Calculated properties

Ge(100)-(2×1), with one H on each dimer atom, etch step (*Ge)2(*GeH)Ge(CH3) + HF(g) → (*Ge)2GeF(CH3) + *GeH2 (HF breaking the Ge-Ge dimer bond), 1.28 nm² cell by r²SCAN+rVV10 => d(Ge–F) of the new bond in the product 1.78 Å, d(Ge–H) of the new bond in the product 1.52 Å
Wulff-shaped particle of θ (C2/m) Al2O3, clean, from E_bulk and γ only by r²SCAN+rVV10 (remark: this method missed its lab check) => equivalent sphere diameter below which it is more stable than the α (corundum, R-3c) phase (at that phase's density) 4.2 nm
gas-phase ion-pair formation e⁻ + PMe2(OiPr) → PMe2⁻ + OiPr⁺ (rearranged) + e⁻ by PBE0-D3(BJ)//ωB97X-D3(BJ) (remark: not checked against measurements) => thermodynamic threshold (T = 0 K) 8.64 eV
elementary step CH3CH2I* → C2H5* + I* on CO-covered Mo(110) with 10.7 preadsorbed CO per nm², in-plane cell area 1.12 nm² by r²SCAN+rVV10//rev-vdW-DF2 (remark: the same calculation in rev-vdW-DF2 missed its lab check on clean surfaces' barriers) => barrier height from the adsorbed reactant to the transition state 1.07 eV, reverse activation barrier from the separately adsorbed products 2.52 eV, ETS relative to the gas-phase reactant 0.41 eV, difference in gas-referenced transition-state energy between the covered and clean surfaces (covered − clean) 1.72 eV
In substituting for As near the interface between HfO2 and In-terminated InAs(001), 1.1 Å into the InAs from interface 2, the lower cation-terminated (001) face of InAs against HfO2, at a site bonded to 4 In by r²SCAN (remark: one site in one model; includes a wider rearrangement of the stack; not converged with the cell's size; its depth differs with its charge; the same calculation in HSE06 missed its lab check) => effective electron correlation energy, U_eff, of the defect in charge state +2 0.76 eV, effective electron correlation energy, U_eff, of the defect in charge state +1 -0.53 eV
HfO2 (space group Pca21), Ta on Hf's site, charge 0, spin 1/2, about C1 symmetry, nucleus: O with 1 Ta at 2.13 Å and 3 Hf at 2.13 to 2.23 Å, 2.13 Å from the atom with the most spin by r²SCAN on HSE06 geometries (remark: the electron may be partly the host's own; in a test radical the isotropic part was over 25% off the all-electron value) => isotropic ¹⁷O HFCC -3.13 MHz, ¹⁷O dipolar hyperfine coupling T (A∥ = a_iso + 2T) -4.47 MHz
aqueous Ge(SiH3)3-SiH3 + HF + H3O⁺ reaction (Ge–Si cleavage, SiGe cluster model), explicit solvation by 3 extra waters, 1 molar etchant in preassociated form, direct channel, not via an adduct by PBE0-D3(BJ)/SMD//B3LYP-D4 (remark: this method missed its lab check; the change with temperature is unreliable; a lower path may exist; ωB97M-V's barriers for Ge and SiGe are far above those from measured etch rates) => log10 k (Eyring, per bond, k in s⁻¹, 80 °C, 1 M preassociated etchant) -18.2
H-Si(110) surface with each top Si atom singly terminated, etch step (*Si)SiCl3 → *SiCl + SiCl2(g) (SiCl2 leaving; once the site has reacted with 2 HCl), simulation cell of 1.25 nm² by HSE06-D3(BJ)//r²SCAN+rVV10 (remark: r2SCAN+rVV10 missed its lab check on barriers; a higher saddle may lie on the way; a lower path may exist; other bonds change too) => activation energy barrier 0.83 eV
wurtzite ZnO (space group P63mc), In on Zn's site next to N on O's site, charge 0, C3v symmetry, local vibrational mode: the highest of 2, mainly a stretch of In-N by RPBE at r²SCAN's lattice (remark: its lab check passed, but had no case like this) => mode frequency (harmonic) 638 cm⁻¹
Rh(CH2CHCH2)(CO) + HF → RhH(CH2CHCH2)F(CO) (gas phase, oxidative addition) by PBE0-D3(BJ)//ωB97X-D3(BJ) (remark: the same calculation in ωB97M-V missed its lab check on activation energies) => activation enthalpy at 298 K relative to the separated reactants on the singlet surface 35.8 kJ mol⁻¹
zinc blende AsGa (space group F-43m, cubic), Si(As)-Si(As) complex, charge -1, spin 1/2, about C2v symmetry, nucleus: Ga with 1 Si at 2.41 Å and 3 As at 2.46 to 2.49 Å, 2.41 Å from the atom with the most spin, mean of 2 alike by PBEsol on HSE06 geometries (remark: probably depends on the cell's size) => net spin within the atom's Voronoi cell 0.031 electrons
bilayer of GaSe-type Ga2SSe (Se-Ga-Ga-S from the bottom) on GaSe in AbbA BccB stacking, anion positions in capital letters, lowest plane first, strained to remove the lattice mismatch by r²SCAN+rVV10 (remark: not checked against measurements) => VBM relative to the vacuum level above (at 0.17 of the way from Γ to K) -6.024 eV, layer 1 contribution to the VBM (layers counted from the bottom) 46 %, layer 2 contribution to the VBM (layers counted from the bottom) 54 %, conduction band minimum at Γ relative to the top vacuum level -3.892 eV, fraction of the CBM probability density in layer 1 from the bottom 22 %, fraction of the CBM probability density in layer 2 from the bottom 78 %
amorphous phase of In-Ga-Zn-O with 2:3:1 cation stoichiometry, Zn atom (with a share of the trapped electrons; neighbours O at 1.90, 1.96 and 2.08 Å; nearest metal Zn at 2.62 Å; 3.04 Å from the defect) at interstitial H (charge -1; as a hydroxyl; nearest metals Ga at 2.3 Å, In at 2.8 Å, In at 2.8 Å, In at 2.9 Å and Ga at 2.9 Å) by r²SCAN ΔSCF (remark: not checked against measurements; a learned potential made the glass; metals trap two of the electrons, and in HSE06 such forms are almost never as stable as charge +1; includes a lasting rearrangement of the glass; without the cell's charged background, about 0.2 eV higher per unit of positive charge) => ΔBE(Zn 2p) relative to the Zn mean in the defect-free film 0.21 eV
zinc blende BeO doped with 8.33% Mg on the cation sites, zero pressure, one Be44Mg4O48 SQS by LDA (remark: not checked against measurements) => energy relative to the wurtzite phase 20.2 meV per formula unit
β-Ga2O3, Fe(Ga)-Li(Ga) complex, charge -1, spin 2, on the Ga site with 4 O at a mean 1.84 Å and the Ga site with 6 O at a mean 2.00 Å, about C1 symmetry, nucleus: O with 1 Fe at 1.70 Å, 1 Ga at 2.03 Å and 1 Li at 2.09 Å, 1.7 Å from the atom with the most spin by HSE => PAW-sphere p spin population of the atom 0.061 electrons
CO-loss channel of dissociative electron attachment to gaseous Co(CO)2(NO)(OH2), with Co(CO)(NO)(OH2)⁻ formed as loosely held pieces by CCSD(T)//ωB97X-D3(BJ) (remark: not checked against measurements; some of this molecule's thresholds have a large triples correction) => thermodynamic threshold (T = 0 K) 0.33 eV
formation of Al* and N(CH3)3* from Al(N(CH3)3)* over the Al-terminated (100) facet of NiAl by optB88-vdW//rev-vdW-DF2 (remark: the same calculation in rev-vdW-DF2 missed its lab check) => barrier height from the adsorbed reactant to the transition state 0.84 eV
amorphous In-Ga oxide (In:Ga = 1:1), Ga atom (bonded to 4 O at 1.84 to 1.89 Å), defect-free, quenched sample 5 by r²SCAN (remark: such values missed their lab check; a learned potential made the glass) => gallium-71 quadrupolar coupling C_Q 9.1 MHz, asymmetry ηQ of the quadrupole coupling tensor 0.45
rutile O2Sn (space group P4_2/mnm, tetragonal), point defect Mn(Sn), μ_tot(q = 0) = 3 μB, μ_tot(q = -1) = 4 μB by HISS (remark: such values missed their lab check) => FWHM at 0 K of the luminescence from hole capture by a centre of charge -1 0.57 eV
Pd_5/SiO2(101) (α-cristobalite, 2.4 OSiMe3 nm⁻², 2.4 OH nm⁻²), minimum-energy configuration found, non-reacted with the surface by rev-vdW-DF2 (remark: the same calculation in r2SCAN+rVV10 missed its lab check; an atom lies within the surface) => E_f/atom, referenced to the bulk metal 1.83 eV, Eb/n relative to isolated gas-phase atoms (positive = bound) 2.20 eV
non-crystalline HfSiO4, reaction Si-O + H2S → Si-SH + H-O of one molecule with one Si-O bond, for a representative 1.66 Å bond between the Si under attack (bound to 4 O) and the leaving-group O (bound to 1 Si and 2 Hf, at 100° and 101° to the bond) by r²SCAN+rVV10 (remark: a learned potential made the glass; other bonds change too) => ZPE correction to the reaction energy (from the gas-phase molecule and pristine glass) 0.16 eV
an extra Y atom in amorphous SiOₓ with x = 1.5, charge +1, mean over cells by r²SCAN (remark: not checked against measurements; the glass is a bond-switching model; charge or spin leaves the guest in some cells; a lower path may be missing; the glass settles at the lowest site, which raises the barrier) => migration barrier over 10 Å from the lowest-energy site 2.34 eV
the reaction Hf(CpH)(NH2)Cl* → Hf(CpH)Cl* + NH2* on Hf/N-terminated HfN(100) by harmonic transition-state theory on RPBE//rev-vdW-DF2 => base-10 logarithm of the forward reaction rate constant in s⁻¹ at 200 °C 0.8, base-10 logarithm of the forward reaction rate constant in s⁻¹ at 300 °C 2.9, base-10 logarithm of the forward reaction rate constant in s⁻¹ at 400 °C 4.3, log10 of the reverse reaction rate per site in s⁻¹ at unit coverages and 300 °C 9.8
Cu (space group Fm-3m, cubic), foreign Pt atom on the (111) crystal face, unreconstructed stepped (557) surface with 12.4 Å wide terraces and close-packed A-type steps ({100}-type microfacets), one Pt every 7.6 Å along the step direction by RPBE on rescaled PBEsol geometries (remark: the same calculation in r2SCAN+rVV10 missed its lab check; the binding is too near zero to tell its sign) => energy gain on moving from the preferred terrace site to the preferred step site (positive if more stable at the step) 0.02 eV, step energy change Δβ per unit length (Pt moved from terrace to step) -3 meV/Å, log10 of the step-to-terrace site occupancy ratio (most stable site of each, dilute Boltzmann estimate at 25 °C) 0.4, log10 of the step-to-terrace site occupancy ratio (most stable site of each, dilute Boltzmann estimate at 200 °C) 0.3, log10 of the step-to-terrace site occupancy ratio (most stable site of each, dilute Boltzmann estimate at 400 °C) 0.2